Q: What does PBEsol ΔSCF on r2SCAN+rVV10 geometries give for a C atom (in C2H6N; bonded to 3 H and N; one of 2 alike) of reacted W(NtBu)2(NMe2)2 (split into C10H24N3W (on Ru) and C2H6N (on Ru)) on bare Ru(0001) surface (coverage 0.63 per nm²) (remark: its lab check passed, but had no case like this; other products may be lower)?
A: The C 1s XPS peak position on a Fermi-referenced binding-energy scale calibrated with one measured line is 284.98 eV.

Q: What does RPBE ΔSCF on r2SCAN+rVV10 geometries give for a C atom (in C6H6, which has no bond to the surface; bonded to H and 2 C; one of 6 alike) of reacted Mo(C6H6)2 (split into C6H6Mo (on Mo and O) and C6H6 (with no bond to the surface)) on Mo(110), with half a layer of O in threefold hollows (2×1) (coverage 0.89 per nm²) (remark: its lab check passed, but had no case like this; other products may be lower; a charge-transfer final state, so the main line may lie higher)?
A: The C 1s XPS peak position on a Fermi-referenced binding-energy scale calibrated with one measured line is 284.40 eV.

Task: estimate the r2SCAN ΔSCF on r2SCAN+rVV10 geometries result for a C atom (in a molecule with no bond to the surface; bonded to 2 H and 2 C; one of 2 alike) of intact adsorbed 3-hexyne on amorphous SiO2 surface with OH at an areal density of 4.1 nm⁻² (coverage 0.69 per nm²) (remark: its lab check passed, but had no case like this; one small patch, and a learned potential made the glass; the surface is metastable, as it has a lower form).
Answer: C 1s core-electron binding energy (CEBE) from the adsorbate-free substrate's vacuum level on a scale anchored to one measured line 291.14 eV

Task: estimate the PBEsol ΔSCF on r2SCAN+rVV10 geometries result for a C atom (bonded to H and 2 C; 3.3 Å above the adsorbate-free surface's top heavy atom) of intact adsorbed pyridine on clean C54-TiSi2(001) slab (coverage 0.64 per nm²) (remark: its lab check passed, but had no case like this; the thin slab distorts; the surface is metastable, as it has a lower form).
Answer: C 1s XPS peak position on a Fermi-referenced binding-energy scale calibrated with one measured line 284.36 eV

Q: What does PBEsol ΔSCF on r2SCAN+rVV10 geometries give for a C atom (bonded to 2 H, N and C; one of 2 alike) of intact adsorbed HNEt2 on clean (110)-oriented NiAl surface (coverage 1.08 per nm²) (remark: its lab check passed, but had no case like this; the hole is probably overscreened in this small cell)?
A: The C 1s XPS peak position on a Fermi-referenced binding-energy scale calibrated with one measured line is 285.98 eV.

Q: What does r2SCAN ΔSCF on r2SCAN+rVV10 geometries give for a C atom (in C2H5Zn; bonded to 3 H and C) of the adsorbed product of the step N-H* + ZnEt2 → N-ZnEt* + C2H6 on β-Si3N4(0001) with 6.0 NH2 and 6.0 NH per nm² (coverage 0.67 per nm²) (remark: its lab check passed, but had no case like this; the product may have lower forms)?
A: The C 1s core-electron binding energy (CEBE) from the adsorbate-free substrate's vacuum level on a scale anchored to one measured line is 288.75 eV.

Task: estimate the PBEsol ΔSCF on r2SCAN+rVV10 geometries result for a C atom (in C5H15N2Si; bonded to 3 H and N; one of 4 alike) of reacted SiMe2(NMe2)2 (split into C5H15N2Si (on W) and CH3 (on W)) on bare W(110) (coverage 0.88 per nm²) (remark: its lab check passed, but had no case like this; other products may be lower; the hole is probably overscreened in this small cell; a charge-transfer final state, so the main line may lie higher).
Answer: C 1s XPS peak position on a Fermi-referenced binding-energy scale calibrated with one measured line 286.05 eV

Q: What does r2SCAN ΔSCF on r2SCAN+rVV10 geometries give for a C atom (in C6H15HfN2; bonded to 3 H and C; C-C 1.51 Å) of the adsorbed product of the step O-Hf(NEtMe)3* → O-Hf(NEtMe)(NMeCHMe)* + HNEtMe (earlier: Hf(NEtMe)4 binds at O-H and loses NEtMe as HNEtMe) on hydroxylated monoclinic HfO2(-111) surface (2.3 terminal OH/nm², 2.3 bridging OH/nm²) (coverage 0.76 per nm²) (remark: its lab check passed, but had no case like this; the product may have lower forms)?
A: The C 1s core-electron binding energy (CEBE) from the adsorbate-free substrate's vacuum level on a scale anchored to one measured line is 289.57 eV.

Task: estimate the r2SCAN ΔSCF on r2SCAN+rVV10 geometries result for a C atom (bonded to H and 2 C, and to Si of the surface; one of 3 alike) of intact adsorbed benzene on bare Pnma-NiSi(010) (shortest cell edge along b) (coverage 0.89 per nm²) (remark: its lab check passed, but had no case like this; the thin slab distorts; the surface is metastable, as it has a lower form).
Answer: C 1s XPS peak position on a Fermi-referenced binding-energy scale calibrated with one measured line 284.57 eV

Q: What does RPBE ΔSCF on r2SCAN+rVV10 geometries give for a C atom (bonded to H, 2 C and Hf; C-C 1.42 Å, C-Hf 2.50 Å; one of 4 alike) of gaseous methoxo(methyl)bis(methylcyclopentadienyl)hafnium (Hf(MeCp)2Me(OMe)) (isolated molecule) (remark: its lab check passed, but lacked some of these elements)?
A: The C 1s photoelectron peak position on a vacuum-referenced binding-energy scale calibrated with one experimental line is 289.68 eV and the C 1s binding energy shift relative to C bonded to 4 H in gas-phase CH4 is -1.16 eV.

Task: estimate the HSE06 ΔSCF on r2SCAN+rVV10 geometries result for a C atom (in C4H12HfN2; bonded to 3 H and N; C-N 1.46 Å) of the adsorbed product of the step Hf(NMe2)3* → Hf(NMe2)2* + NMe2* (earlier: Hf(NMe2)4 dissociates at its bond to NMe2) on pristine wurtzite ZnO(10-10) (coverage 0.75 per nm²) (remark: its lab check passed, but had no case like this; the product may have lower forms).
Answer: C 1s core-electron binding energy (CEBE) from the adsorbate-free substrate's vacuum level on a scale anchored to one measured line 291.23 eV

Q: What does r2SCAN ΔSCF on r2SCAN+rVV10 geometries give for a C atom (bonded to 3 H and N; one of 2 alike) of intact adsorbed HNMe2 on bare Cu(111) surface (coverage 1.14 per nm²) (remark: its lab check passed, but had no case like this)?
A: The C 1s XPS peak position on a Fermi-referenced binding-energy scale calibrated with one measured line is 285.82 eV.